atomic N adsorbed on TiN(111), with a full layer of O in the places of the next N, coverage 1.08 per nm² by vdW-DF2 (remark: an idealized termination; a bond of the surface opens) → shortest N-Ti bond length between adsorbate and surface 2.02 angstrom